First-principles data

Calculations on a neutral P atom interacting with a neutral Au atom in vacuum (lowest electronic state found, head-on collision, by centre-of-mass energy) with scalar-relativistic CCSD(T) (remark: not checked against measurements) yield an internuclear separation at closest approach for E = 1000 eV of 0.588 Å.

With HSE06-D3(BJ)//r2SCAN+rVV10, we obtain for the reaction O-H* + Ru(C6H6)(chd) → O-Ru(C6H6)(chd·H)* (Ru(C6H6)(chd) = (benzene)(1,3-cyclohexadiene)ruthenium) on amorphous WO₃ surface bearing 4.1 OH groups per square nanometer, a model of the native oxide on W metal (1.46 nm² cell) (remark: r2SCAN+rVV10 missed its lab check on barriers; a lower path may exist; one patch of a glass that a learned potential made; the saddle may be that of another motion) a ΔE‡ (from the adsorbed state) of 0.16 eV and a transition-state energy referenced to the reactants at infinite separation of -0.76 eV.

Calculations on an O atom (bonded to 1 In and 2 Ga at 1.90 to 2.07 Å) in amorphous multicomponent oxide with In, Ga and Zn cations in a mole ratio of 1:3:2 (defect-free, quenched sample 7) with r2SCAN with semicore states (remark: such values missed their lab check; a learned potential made the glass) yield an oxygen-17 quadrupolar coupling C_Q of 4.84 MHz.

Calculations on an O vacancy near the interface of orthorhombic Hf₀.₅Zr₀.₅O₂(100) on amorphous SiO₂ (5.8 Å into the amorphous SiO2 from interface 2, at a site bonded to 2 Si) with DFT (r2SCAN) (remark: one site in one model; shallow levels aren't counted) yield a q_stable at E_F = E_VBM of orthorhombic Hf₀.₅Zr₀.₅O₂ of 2 e and a most stable charge state for E_F at the conduction band minimum of orthorhombic Hf₀.₅Zr₀.₅O₂ of 0.00 e.

With HSE06-D3(BJ)//r2SCAN+rVV10, we obtain for the etch step *Ga + *OH + HI(g) → *Ga-I + H2O(g) (HI turning OH into H2O, with its I going to Ga) on OH-terminated a-InGaZnO₄, 6.9 OH/nm² (1.16 nm² cell) (remark: not checked against measurements; no saddle was found; one patch of a glass that a learned potential made; the barrier from the intact adsorbed state is unknown; the surface is metastable, as it has a lower form) an overall activation energy with desorption included, taken as the largest climb from any state to a later one of 0.67 eV.

With r2SCAN + T-matrix and Boltzmann transport, we obtain for the Sb_C defect in 4H-silicon carbide (4H polytype, hexagonal (h) C site, charge +1, no free-carrier scattering, 1e20 defects/cm³, averaged over directions) (remark: this method missed its lab check on dopants that give free carriers) a lattice thermal conductivity κ_L at room temperature in the mass-only approximation for defect scattering of 156 W/mK.

With PBE0-D3(BJ)/SMD//B3LYP-D4, we obtain for the aqueous cleavage of the Si-N bond of Si(NH2)3-NHSi(CH3)3 (a cluster model of SiCN) by H3PO4 (3 further explicit waters, etchant at 1 mol/L, associative path) (remark: this method missed its lab check) a Gibbs free energy of intermediate 7 (adduct) relative to the separated reactants at 25 °C of -106.2 kJ mol⁻¹, a Gibbs energy of the eighth transition state relative to the separated reactants (H transfer, 25 °C) of -69.9 kJ/mol, a Gibbs energy of the eighth intermediate relative to the separated reactants (adduct, 25 °C) of -80.1 kJ/mol, a Gibbs energy of the ninth transition state relative to the separated reactants (Si-N breaks, 25 °C) of -57.4 kJ/mol and a ΔG_PC relative to isolated reactants (T = 25 °C) of -123.4 kJ mol⁻¹.

With DFT (r2SCAN), we obtain for the Cr_Hf defect in monoclinic hafnia (net spin 3 μB at charge -1 and 4 μB at charge -2) (remark: one vibration describes it poorly; the host also self-traps holes; such values missed their lab check) a 0 K emission peak width (FWHM) for capture of a VBM hole by the -2 charge state of 0.46 eV.

Calculations on dissociative electron ionisation of isolated AlCl₂(AsH₃) (products: AlCl₂, AsH₃⁺, 2 e⁻) with r2SCAN-D4//ωB97X-D3(BJ) (remark: not checked against measurements) yield a thermochemical threshold at 0 K of 10.16 eV.

Calculations on the reaction O-[C3H9Si]* + Ru(EtCp)2 → O-Ru(EtCp)* + [C3H9Si]EtCp (Ru(EtCp)2 = bis(ethylcyclopentadienyl)ruthenium) at a full inhibitor layer of (dimethylamino)trimethylsilane (bound by SiMe3(NMe2) + H* → SiC3H9* + C2H7N; 2.5 per nm²), less one molecule per cell, on (101) face of α-cristobalite (SiO₂) bearing 4.9 single silanol groups per square nanometer (1.63 nm² cell) with ωB97M-V//r2SCAN+rVV10 (remark: not checked against measurements; the separated products may be too high) yield a ΔE_rxn (separated reactants → separated products) of 3.50 eV.

With r2SCAN molecular dynamics, we obtain for the recoil ejection of Cl from the surface of surface obtained by adding 11.2 Cl atoms per nm² to the bare (100) face of TiN (kick along the outward normal to the Cl atom, which has 1 Cl-Ti bond to the surface and is outermost, 0.71 nm² cell at 0 K, one trajectory after a recoil of 3.312 eV) (remark: the fragment may still share charge with the slab where its flight was stopped) a Cl rise (t = 14.25 fs) of 0.57 Å, a Cl rise (t = 27.6 fs) of 1.01 Å, a Cl rise (t = 47.24 fs) of 1.51 Å and a Cl rise (t = 72.51 fs) of 2.03 Å.

Calculations on gaseous Hf(OH)2 (name: dihydroxohafnium) with ωB97M-V//ωB97X-D3(BJ) yield a weight of Hf-centered 5d orbitals in the relaxed anion's excess-electron orbital of 96 % and a r_rms (added-electron orbital, anion at its optimized geometry) of 1.6 Å.

With PBEsol (partly with r2SCAN force constants) + T-matrix and Boltzmann transport, we obtain for the As_N defect in gallium nitride (charge +1, 1 unpaired electron, no free-carrier scattering, 1e20 defects/cm³, averaged over directions) (remark: the same calculation in r2SCAN missed its lab check on dopants that give free carriers; the defect's scattering is probably a little low; leaves out scattering by the defect's spin or reorientation; rough, as its electronic state depends on the k-points; sensitive to a small gap between the defect's levels) a phonon thermal conductivity at room temperature with defect-induced force-constant changes but no mass difference of 102 W/mK.

Calculations on hexagonal Ni₃Sn with r2SCAN with spin–orbit coupling + Boltzmann transport (remark: the same calculation in r2SCAN missed its lab check) yield an electrical resistivity due to phonon scattering at 295 K, current along a of 17.4 micro-ohm cm, a phonon-limited electrical resistivity along c at 295 K of 7.17 micro-ohm cm and a directionally averaged electron-phonon resistivity at 295 K of 11.8 micro-ohm cm.

Calculations on the Σ9 (114)[1-10] symmetric tilt grain boundary in diamond-cubic Ge with DFT (r2SCAN) (remark: not checked against measurements) yield a work of separation of the perfect crystal along the grain boundary planes of 2.64 J/m2.

Calculations on Mn on La's site in hexagonal La2O3 (P-3m1) (net spin 4 μB at charge 0 and 5 μB at charge -1) with DD-r2SCAN (remark: one vibration describes it poorly; such values missed their lab check) yield a Huang–Rhys factor for lattice relaxation after the charge-state change -1 → 0, evaluated in charge state 0 of 48, an effective phonon energy ħΩ in charge state 0, along the 0/-1 configuration coordinate of 36 meV, a Huang–Rhys factor for lattice relaxation after the charge-state change 0 → -1, evaluated in charge state -1 of 94, an effective phonon energy ħΩ in charge state -1, along the 0/-1 configuration coordinate of 25 meV and a luminescence band width at 0 K for capture of an electron by the defect with charge 0 of 0.48 eV.